Fe(110)/Pb-terminated PbTiO3(100) interface
functional: r²SCAN+rVV10 with HSE06 band edges
n-type barrier height: 0.830 eV

Nb6AuIn (P4/mmm, no. 123), partner: Zn(0001), face: (1 0 0)
functional: r²SCAN+rVV10
r2SCAN+rVV10 work of adhesion W_ad with Zn(0001): 3.23 J/m2
r2SCAN+rVV10 wetting ratio with Zn(0001): 2.71

ZrSSe on MoSe2
functional: HSE06 with r²SCAN's spin-orbit shift
computed energy gap of MoSe2: 1.79 eV
computed energy gap of ZrSSe: 1.38 eV

LaRuGeF (P4/nmm, no. 129)
functional: r2SCAN meta-GGA
mean atomic volume: 18.2 Å³/atom

Rh(001)/SrMoO4(112) interface
functional: r²SCAN+rVV10
interface spacing: 1.64 Å

P42/mnm IrO2(100) on P2/c MgWO4(010)
functional: r²SCAN+rVV10
remark: this method failed a lab check: work of separation
work of interfacial separation: 0.967 J/m2

HfS2(0001)/HfSe3(001) interface
functional: r²SCAN+rVV10 with HSE06 band edges
valence band discontinuity ΔE_v (positive if higher in HfS2): -1.20 eV
conduction band discontinuity ΔE_c (positive if higher in HfS2): -0.178 eV

SrS(100) covered by Nb3Si2(100)
functional: r²SCAN+rVV10 with HSE06 band edges
remark: this method failed a lab check: a barrier's change between two metals on one substrate
n-type barrier height: 0.204 eV
p-type barrier height: 3.21 eV

TiAl(101)/YF3(001) interface
functional: r²SCAN+rVV10
interface spacing: 1.49 Å

PbI2(0001) [4H polytype]/Pd3P2S8(0001) interface
functional: r²SCAN+rVV10 with HSE06 band edges
valence band discontinuity ΔE_v (positive if higher in PbI2): 0.568 eV
conduction band discontinuity ΔE_c (positive if higher in PbI2): 0.243 eV

ordered Ga0.25Al0.75P (P-43m, no. 215)
functional: DD-RSH-CAM with spin-orbit coupling
computed bandgap: 2.44 eV

Ta(110)/tetragonal zirconia-structured ZrO2(101) interface
functional: r²SCAN+rVV10 with HSE06 band edges
n-type barrier height: 1.43 eV